With PBEsol, we obtain for Co substituting for In in chalcopyrite CuInSe2 in I-42d (1 in 10) a net spin moment of the cell of 1.948 μB and a largest spin moment on one atom of 1.755 μB.
With r2SCAN, we obtain for a neutral Cu interstitial in NaAgV2O4F4 in P2/c (48-atom cell) a net spin moment of the cell of 1 μB and a largest spin moment on one atom of 0.441 μB.
Calculations on the Ge_Bi defect in a sheet of BiSrSe2F (1 in 4) with HSE06 (remark: doubtful) yield a net spin moment of the cell of 0.500 μB and a largest spin moment on one atom of 0.112 μB.
With HSE06, we obtain for the N_O defect in AuYBa2O6 in Fm-3m (1 in 24) a net spin moment of the cell of 1 μB and a largest spin moment on one atom of 0.740 μB.
Calculations on the F_O defect (next to 5 Li and 1 Ru) in RuLi3O4 in P2/c (1 in 16) with PBEsol yield a net spin moment of the cell of 1 μB and a largest spin moment on one atom of 1.456 μB.
With rSCAN, we obtain for the Al_i^{0} defect in Al2Mg3Se6 in R3 (33-atom cell) (remark: doubtful: the moment doesn't fit the electron count, so bands are partly filled on this k-mesh) a net spin moment of the cell of 0.556 μB and a largest spin moment on one atom of 0.091 μB.
With r²SCAN+D3(BJ), we obtain for the As_S defect (site 3 of 4) in PtHf3S8 in C2/m (1 in 24) a net spin moment of the cell of 1 μB and a largest spin moment on one atom of 0.381 μB.
Calculations on the Sn_Ga defect in GaCuBr4 in I-4 (12.5% Sn) with PBEsol yield a net spin moment of the cell of 1 μB and a largest spin moment on one atom of 0.148 μB.
Calculations on Mn substituting for Zn (site 2 of 2) in MgZn2O3 in P-3m1 (1 in 16) with r²SCAN+rVV10 yield a net spin moment of the cell of 5 μB and a largest spin moment on one atom of 4.351 μB.
With SCAN+rVV10, we obtain for the Fe_Si defect in cristobalite SiO2 in P41212 (25% Fe) a net spin moment of the cell of 4 μB and a largest spin moment on one atom of 3.233 μB.
Calculations on the Va_Sb^{0} defect (4-fold site) in Mg4RbSb3 in P4/mmm (32-atom cell) with TASK (remark: doubtful) yield a net spin moment of the cell of 0.992 μB.
With r2SCAN, we obtain for the Pt_Na defect (site 1 of 2) in NpLi2Na2O5 in Cm (1 in 8) a net spin moment of the cell of 5 μB.
With LDA, we obtain for Nb substituting for Al in RuAl2 in I4/mmm (1 in 18) (remark: doubtful) a net spin moment of the cell of 0.248 μB and a largest spin moment on one atom of 0.058 μB.
With r²SCAN+D3(BJ), we obtain for the Ru_I^{0} defect (site 2 of 5) in RuY6I10 in P-1 (34-atom cell) a net spin moment of the cell of 1 μB and a largest spin moment on one atom of 0.159 μB.
With WC+U, we obtain for Pb substituting for Ag in Ag2MnF6 in C2/m (1 in 6) a net spin moment of the cell of 10 μB and a largest spin moment on one atom of 3.130 μB.
Calculations on the Va_Pb^{0} defect in TaFePb2O6 in Amm2 (30-atom cell) with r2SCAN (remark: not the ground state) yield a net spin moment of the cell of 13 μB and a largest spin moment on one atom of 3.911 μB.
With LDA, we obtain for Bi substituting for Se (site 3 of 3) in MoSSe in P3m1 (1 in 12) (remark: doubtful) a net spin moment of the cell of 0.237 μB and a largest spin moment on one atom of 0.044 μB.
Calculations on the Mg_Cu defect in CuBa2O2F in R-3m (1 in 7) with BEEF-vdW yield a net spin moment of the cell of 0.998 μB and a largest spin moment on one atom of 0.046 μB.
Calculations on the Va_Zn^{0} defect in Cr2ZnBaO8 in R-3 (48-atom cell) with PBEsol yield a net spin moment of the cell of 2 μB and a largest spin moment on one atom of 0.095 μB.
Calculations on the Si_B defect in Ca4LiB3N6 in Im-3m (1 in 6) with PBEsol yield a net spin moment of the cell of 1 μB and a largest spin moment on one atom of 0.144 μB.
Calculations on the Mn_Al defect in Al2NiO4 in I41/amd (1 in 8) with HSEsol yield a net spin moment of the cell of 12 μB and a largest spin moment on one atom of 3.436 μB.
With HSE06, we obtain for the Ir_Ag defect in chalcopyrite InAgS2 in I-42d (1 in 8) (remark: doubtful) a net spin moment of the cell of 2 μB and a largest spin moment on one atom of 1.264 μB.
With LDA, we obtain for the Ge_B defect in BaBF5 in Pmn21 (1 in 4) a net spin moment of the cell of 1 μB and a largest spin moment on one atom of 0.365 μB.
With LDA, we obtain for the H_i^{0} defect in Ga4BAs3Sb2 in R3m (40-atom cell) (remark: doubtful) a net spin moment of the cell of 0.387 μB and a largest spin moment on one atom of 0.230 μB.